First-principles data

Crystal; System; Functional; Remark; Isotropic ¹¹⁹Sn hyperfine coupling constant A_iso [MHz]; Anisotropic ¹¹⁹Sn hyperfine coupling constant b (A∥ = a + 2b) [MHz]
rutile SnO₂; Rh(Sn), charge +1, spin 1, about D2h symmetry, nucleus: Sn with 6 O at 2.06 to 2.07 Å, 4.77 Å from the atom with the most spin, mean of 4 alike; r2SCAN on HSE06 geometries; the isotropic part lacks core polarization; 3.21; -0.24